DFT results

| crystal | space group | case | functional | remark | result |
|---|---|---|---|---|---|
| orthorhombic La2MgZnS5 | Cmc21, orthorhombic | valence-band holes | HSE06+SOC | - | Seebeck coefficient at 600 K (doping 1e+18 per cm³) 617 μV/K; Seebeck coefficient at 600 K (doping 1e+19 per cm³) 421 μV/K; Seebeck coefficient at 600 K (doping 1e+20 per cm³) 239 μV/K; Seebeck coefficient at 600 K (doping 1e+21 per cm³) 92 μV/K |
| monoclinic SbO(PO4) | C2/c, monoclinic | CB electrons | r2SCAN+SOC | - | Seebeck coefficient at 600 K (doping 1e+18 per cm³) -526 μV/K; Seebeck coefficient at 600 K (doping 1e+19 per cm³) -330 μV/K; Seebeck coefficient at 600 K (doping 1e+20 per cm³) -149 μV/K; Seebeck coefficient at 600 K (doping 1e+21 per cm³) -44 μV/K |
| orthorhombic KCuZrS3 | Cmcm, orthorhombic | valence-band holes | r2SCAN+SOC | The undoped crystal's own electrons and holes change the coefficient by 10 μV/K or more up to 10¹⁹ per cm³ at 900 K, and the second set's often at heavier doping and lower temperature too. Those values hang on the gap, and on giving electrons and holes the same relaxation time. r2SCAN usually makes a gap too narrow. HSE06 gives these bands a gap of 1.49 eV | Seebeck coefficient at 600 K (doping 1e+18 per cm³) 596 μV/K; Seebeck coefficient at 600 K (doping 1e+19 per cm³) 402 μV/K; Seebeck coefficient at 600 K (doping 1e+20 per cm³) 207 μV/K; Seebeck coefficient at 600 K (doping 1e+21 per cm³) 55 μV/K |
| FeSi-type PdAl | - | valence-band holes | r2SCAN+SOC | The undoped crystal's own electrons and holes change the coefficient by 10 μV/K or more up to 10²¹ per cm³ at 300 K, up to 10²¹ at 600 K and up to 10²¹ at 900 K, and the second set's often at heavier doping and lower temperature too. Those values hang on the overlap, and on giving electrons and holes the same relaxation time. HSE06 gives these bands no gap | Seebeck coefficient at 600 K (doping 1e+18 per cm³) 25 μV/K; Seebeck coefficient at 600 K (doping 1e+19 per cm³) 25 μV/K; Seebeck coefficient at 600 K (doping 1e+20 per cm³) 25 μV/K; Seebeck coefficient at 600 K (doping 1e+21 per cm³) 26 μV/K |
| collinsite (Ca2Mg(PO4)2·2H2O) | - | CB electrons | r2SCAN+SOC | - | Seebeck coefficient at 600 K (doping 1e+18 per cm³) -492 μV/K; Seebeck coefficient at 600 K (doping 1e+19 per cm³) -297 μV/K; Seebeck coefficient at 600 K (doping 1e+20 per cm³) -123 μV/K |
| monoclinic La4N2Te2Se | C2/m, monoclinic | CB electrons | HSE06+SOC | - | Seebeck coefficient at 600 K (doping 1e+18 per cm³) -635 μV/K; Seebeck coefficient at 600 K (doping 1e+19 per cm³) -436 μV/K; Seebeck coefficient at 600 K (doping 1e+20 per cm³) -240 μV/K; Seebeck coefficient at 600 K (doping 1e+21 per cm³) -58 μV/K |
| orthorhombic Ba4P2O | Cmce, orthorhombic | CB electrons | HSE06+SOC | - | Seebeck coefficient at 600 K (doping 1e+18 per cm³) -505 μV/K; Seebeck coefficient at 600 K (doping 1e+19 per cm³) -308 μV/K; Seebeck coefficient at 600 K (doping 1e+20 per cm³) -131 μV/K; Seebeck coefficient at 600 K (doping 1e+21 per cm³) -50 μV/K |
| cubic Zn4B6O12Te | I-43m, cubic | CB electrons | r2SCAN+SOC | - | Seebeck coefficient at 600 K (doping 1e+18 per cm³) -478 μV/K; Seebeck coefficient at 600 K (doping 1e+19 per cm³) -283 μV/K; Seebeck coefficient at 600 K (doping 1e+20 per cm³) -114 μV/K |
| trigonal Sn3SeS2 | P-3m1, trigonal | valence-band holes | HSE06+SOC | - | Seebeck coefficient at 600 K (doping 1e+18 per cm³) -22 μV/K; Seebeck coefficient at 600 K (doping 1e+19 per cm³) 66 μV/K; Seebeck coefficient at 600 K (doping 1e+20 per cm³) 128 μV/K; Seebeck coefficient at 600 K (doping 1e+21 per cm³) 65 μV/K |
| Ca2HfZrN4 | P2/m | electrons | HSE06+SOC | - | Seebeck coefficient at 600 K (doping 1e+18 per cm³) -562 μV/K; Seebeck coefficient at 600 K (doping 1e+19 per cm³) -365 μV/K; Seebeck coefficient at 600 K (doping 1e+20 per cm³) -179 μV/K; Seebeck coefficient at 600 K (doping 1e+21 per cm³) -53 μV/K |
| tetragonal SrTa2O6 | P4/mmm, tetragonal | valence-band holes | HSE06+SOC | - | Seebeck coefficient at 600 K (doping 1e+18 per cm³) 780 μV/K; Seebeck coefficient at 600 K (doping 1e+19 per cm³) 582 μV/K; Seebeck coefficient at 600 K (doping 1e+20 per cm³) 384 μV/K; Seebeck coefficient at 600 K (doping 1e+21 per cm³) 191 μV/K |
| K2GeSe3 | P-1 | electrons | HSE06+SOC | - | Seebeck coefficient at 600 K (doping 1e+18 per cm³) -649 μV/K; Seebeck coefficient at 600 K (doping 1e+19 per cm³) -451 μV/K; Seebeck coefficient at 600 K (doping 1e+20 per cm³) -256 μV/K; Seebeck coefficient at 600 K (doping 1e+21 per cm³) -82 μV/K |
| ZnGaSnSb3 | Imm2 | holes | r2SCAN+SOC | The undoped crystal's own electrons and holes change the coefficient by 10 μV/K or more up to 10¹⁹ per cm³ at 300 K, up to 10²⁰ at 600 K and up to 10²⁰ at 900 K, and the second set's often at heavier doping and lower temperature too. Those values, of which some even have their sign reversed, hang on the gap, and on giving electrons and holes the same relaxation time. r2SCAN can close a real gap | Seebeck coefficient at 600 K (doping 1e+18 per cm³) -101 μV/K; Seebeck coefficient at 600 K (doping 1e+19 per cm³) -40 μV/K; Seebeck coefficient at 600 K (doping 1e+20 per cm³) 121 μV/K |
| α-BeO | - | valence-band holes | r2SCAN+SOC | - | Seebeck coefficient at 600 K (doping 1e+18 per cm³) 761 μV/K; Seebeck coefficient at 600 K (doping 1e+19 per cm³) 563 μV/K; Seebeck coefficient at 600 K (doping 1e+20 per cm³) 368 μV/K; Seebeck coefficient at 600 K (doping 1e+21 per cm³) 187 μV/K |
| trigonal SrZn2Sb2 | P-3m1, trigonal | valence-band holes | r2SCAN+SOC | The undoped crystal's own electrons and holes change the coefficient by 10 μV/K or more up to 10²⁰ per cm³ at 300 K, up to 10²⁰ at 600 K and up to 10²⁰ at 900 K, and the second set's often at heavier doping and lower temperature too. Those values, of which some even have their sign reversed, hang on the overlap, and on giving electrons and holes the same relaxation time. r2SCAN can close a real gap. HSE06 gives these bands a gap of 0.13 eV | Seebeck coefficient at 600 K (doping 1e+18 per cm³) -39 μV/K; Seebeck coefficient at 600 K (doping 1e+19 per cm³) -30 μV/K; Seebeck coefficient at 600 K (doping 1e+20 per cm³) 57 μV/K; Seebeck coefficient at 600 K (doping 1e+21 per cm³) 36 μV/K |
| HoPdBi | F-43m | electrons | HSE06 hybrid DFT | - | Seebeck coefficient at 600 K (doping 1e+18 per cm³) 12 μV/K; Seebeck coefficient at 600 K (doping 1e+19 per cm³) -249 μV/K; Seebeck coefficient at 600 K (doping 1e+20 per cm³) -245 μV/K; Seebeck coefficient at 600 K (doping 1e+21 per cm³) -89 μV/K |